Formula, Space group, System, Theory, Remark, "Shortest Mn–Se bond length, q = -1 [Å]", "off-center distance of the Mn dopant, charge state -1 [Å]", "Shortest Mn–Se bond length, q = -3 [Å]", "off-center distance of the Mn dopant, charge state -3 [Å]"
As2Se3, C2/m, "Mn on As's site, on the 4i site with 6 Se neighbours at a mean 2.68 Å", DD-RSH-CAM, this charge state isn't settled, 2.68, 0.11, 2.66, 0.20